DFT results

Ba2CdAsP in Cmc21 by r2SCAN+rVV10 shifted to the HSE06 gap -> real part of the refractive index for E ∥ a at 589 nm 3.80, refractive index along the b axis at 589 nm 3.54, refractive index n_c at 589 nm 3.57
rubidium nickel protactinium sulfide (RbNiPaS₃) in Cmcm, #63 by r2SCAN + spin-orbit coupling -> valence-band spin splitting 0.00 meV, valence-band spin-splitting coefficient α 0.00 eV Å, energy separation of the spin-split conduction bands 0.00 meV, spin-splitting coefficient α_CB 0.00 eV Å